Simulation summary

Q: What does DFT-r2SCAN give for the neutral Se_Ga defect in tetragonal GaIn2SeTe2 (I4mm) (periodic cell with 30 atoms)?
A: The electronic density of states near the Fermi level (within about 0.4 eV) is 0.388 states/eV per atom.

Q: What does r²SCAN+D3(BJ) give for the neutral S_Hf defect in trigonal HfS3TeZr (P-3m1) (periodic cell with 36 atoms)?
A: The electronic density of states near the Fermi level (within about 0.4 eV) is 0.270 states/eV per atom.

Task: estimate the DFT-r2SCAN result for monoclinic CuPt2 (C2/m).
Answer: electronic density of states near the Fermi level (within about 0.4 eV) 0.784 states/eV per atom

Q: What does AM05 give for tetragonal Ir3Pt (P4/mmm)?
A: The electronic density of states near the Fermi level (within about 0.4 eV) is 1.078 states/eV per atom.

Q: What does optB88-vdW give for the neutral V_Pt defect (site 2 of 5) in tetragonal AgMg3Pt12 (P4/mmm) (periodic cell with 32 atoms)?
A: The electronic density of states near the Fermi level (within about 0.4 eV) is 0.776 states/eV per atom.

Task: estimate the DFT-HSE06 result for Au substituting for Cu (site 5 of 5) in Pt4NiCu11 (Fmmm) (1 in 22).
Answer: electronic density of states near the Fermi level (within about 0.4 eV) 0.345 states/eV per atom

Task: estimate the DFT-r2SCAN result for the Pd_Ni defect (site 2 of 2) in monoclinic Ni4RuSi10 (C2/m) (on 1 of 12 sublattice sites).
Answer: electronic density of states near the Fermi level (within about 0.4 eV) 0.236 states/eV per atom

Task: estimate the r²SCAN+rVV10 result for Cr2Ti3CN4 (R3m).
Answer: electronic density of states near the Fermi level (within about 0.4 eV) 0.307 states/eV per atom, spin polarisation in the vicinity of the Fermi level -2.81 % and maximum site-projected spin moment 2.441 μ_B

Q: What does r²SCAN+SOC give for tetragonal Ba4GeP (P4/mmm) (remark: doubtful: the average over energy may be far from the value at the Fermi level itself, and can even change the other way)?
A: The electronic density of states near the Fermi level (within about 0.4 eV) is 0.529 states/eV per atom.

Task: estimate the MS-B86bl result for β-W-type InNb3.
Answer: electronic density of states near the Fermi level (within about 0.4 eV) 1.293 states/eV per atom

Task: estimate the DFT-PBEsol result for neutral vanadium on the Ta site in hexagonal N5Nb2Ta2V (P-6m2) (periodic cell with 40 atoms).
Answer: electronic density of states near the Fermi level (within about 0.4 eV) 0.164 states/eV per atom

Q: What does rev-vdW-DF2 give for the Sb_Cd defect in tetragonal CdSe2Sn (P4/mmm) (on 1 of 8 sublattice sites)?
A: The electronic density of states near the Fermi level (within about 0.4 eV) is 0.201 states/eV per atom.